Calculated properties

compound; space group; theory; result
CuZn2; Pnma; r2SCAN; "PDOS(EF) of copper 3d orbitals per eV per atom of Cu 0.069; PDOS(EF) of zinc 3d orbitals per eV per atom of Zn 0.006"
C8H8O3S; P21/c; r²SCAN+rVV10; "electron mass 5° off the a-axis 2.9 m0; electron effective mass along a direction 5° from the reciprocal axis c* 20 m0; effective mass of electrons along the crystallographic b axis 25 m0"
MgMnN2; R-3m; r2SCAN; highest spin moment in any atom-centred sphere 2.56 μ_B
Fe3GaV; Cmcm; r2SCAN; "elastic constant C11 284 GPa; elastic constant C12 111 GPa; elastic constant C13 49.6 GPa; elastic constant C22 203 GPa; elastic constant C23 126 GPa; elastic constant C33 270 GPa"
CoNbPt2; Pmmn; r2SCAN; E_form -0.60 eV/atom
VCoAl5; P4/mmm; r2SCAN; E_form -0.31 eV/atom
As2CaRh5; Immm; r2SCAN; N(EF) 0.57 per eV per atom
Cr3Li4MnO16P4; Pm; r²SCAN+U; "Curie point temperature 14 K; mean-field ordering temperature 31 K; Weiss constant θ -28 K; width of the magnon spectrum 3.8 meV"